Calculated properties

compound; symmetry; functional; remark; result
InAl3AsSb3; R3m; MS0; -; mean electron effective mass 0.08 m_e
MgLaPd2Si (magnesium lanthanum palladium silicide); I-4m2; MACE-MPA-0 (machine-learned potential); -; bulk modulus 83 GPa
RbSnAs (rubidium tin arsenide); P3m1; DFT-r2SCAN; -; formation energy -0.47 eV/atom
ZnGe4O9; C2; DFT-r2SCAN; without LO-TO splitting; highest zone-center phonon frequency 933 cm-1